{"compound": "GeN₂OSi", "space_group": "P2₁", "method": "MACE-MPA-0 (machine-learned potential)", "mixing energy relative to Si₂N₂O and Ge₂N₂O in the Cmc21 structure [meV/atom]": 0.818}